DFT-HSE06 gives Sn₃Ge₆SeS₅Te₃ (P31m, no. 157) a calculated bandgap of 0.70 eV.
DFT-PBEsol gives Cl substituting for Se in Li₄SrSe₂Br₂ (P4/mmm, no. 123) (1 in 8) a lattice parameter a of 4.494 angstrom, a unit cell dimension c of 11.24 angstrom, a mean dopant–neighbour distance over the 4 closest atoms of 2.474 angstrom and a per-atom volume change ΔV/V0 of 0.007 %.
DFT-r2SCAN predicts that a neutral O monovacancy (site 4 of 5) in a sheet of niobium(V) oxide (28-atom cell) (remark: doubtful) has a conduction band minimum below the vacuum level of 5.07 eV.
DFT (LDA) predicts that a nanosheet of W₂S₃Te (Pmn2₁, no. 31) (2 layers) (remark: doubtful) has a conduction band minimum below the vacuum level of 5.27 eV.
PET-OMAD-S (machine-learned potential) gives a nanosheet of W₄TeS₇ an E_form of -0.64 eV/atom.
DFT-r2SCAN gives IrPd₂NiGe₂(100) (P4/nmm, no. 129) (5.6 Å film) (remark: doubtful: it includes the strain energy of another functional's geometry) a surface energy γ of 1.53 J/m2.
DFT-PBEsol predicts that the (11-20) surface of TlBiSeTe (R3m) (4.4 Å film) has a surface energy γ of 0.28 J/m2.
DFT-PBEsol predicts that InAlPAs(112̄0) (P3m1, no. 156) (4.1 Å film) has a conduction band minimum below the vacuum level of 3.72 eV.
HSE06@PBE gives a nanosheet of BiSbS₃ (Cm, no. 8) (1 layer) (remark: doubtful) a conduction band minimum below the vacuum level of 4.62 eV.
DFT-HSE06 gives neutral interstitial Cd in HCdOCl (P6₃mc, no. 186) (32-atom cell) a calculated largest spacing between adjacent energy levels near the Fermi level of 1.952 eV and a calculated energy gap between occupied and unoccupied states of 1.583 eV.
DFT-PBEsol gives P substituting for Se in ZrSiSe (P4/nmm) (1 in 8) a lattice parameter a of 3.593 angstrom, a unit cell dimension c of 8.265 angstrom, a mean dopant–neighbour distance over the 4 closest atoms of 2.660 angstrom and a per-atom volume change ΔV/V0 of -0.935 %.
DFT-PBE predicts that neutral interstitial O in GeSi₂C₂Sn (P3m1, no. 156) (24-atom cell) has a density of states within about 0.4 eV of the Fermi energy of 0.090 states/eV per atom.